We ran optB88-vdW//rev-vdW-DF2 on the surface reaction CH3CH(CH3)OH_ads → CH3CH(CH2)OH_ads + H_ads on Ru(0001) with 2.9 × 10¹⁴ cm⁻² of preadsorbed CH2CHCH2 (surface cell area 1.02 nm²) (remark: the same calculation in rev-vdW-DF2 missed its lab check on clean surfaces' barriers; it binds differently on the clean surface) and found that its change in transition-state energy from the clean surface, with both energies relative to the gas is 0.41 eV.
We ran rev-vdW-DF2 on the reaction Rh(CH2CHCHCH2)(Cp)* + O* → Rh(CH2CHCHCH)(Cp)* + OH* on Rh(111) precovered with 10.2 O per nm² (1.57 nm² cell) (remark: this method missed its lab check on clean surfaces' barriers; only an estimate, as no saddle converged; the clean surface's cell may differ in width; it binds differently on the clean surface) and found that its change in transition-state energy from the clean surface, with both energies relative to the gas is 2.23 eV.
When the reaction HCOOH* → HCO* + OH* on Ir(111) precovered with 2.5 Me-amd per nm² (1.61 nm² cell, Me-amd: N,N'-dimethylacetamidinate) is calculated with rev-vdW-DF2 (remark: this method missed its lab check on clean surfaces' barriers; it binds differently on the clean surface; the clean surface's cell may differ in width), the change in transition-state energy from the clean surface, with both energies relative to the gas is -0.09 eV.
When the reaction AlCl3* → AlCl2* + Cl* on Al/Ni-terminated NiAl(110) precovered with 1.2 iPr-amd per nm² (1.64 nm² cell, iPr-amd: N,N'-diisopropylacetamidinate) is calculated with rev-vdW-DF2 (remark: this method missed its lab check on clean surfaces' barriers; the barrier may be too high, as the path starts above the reactants' lowest state; the clean surface's cell may differ in width), the change in transition-state energy from the clean surface, with both energies relative to the gas is 0.19 eV.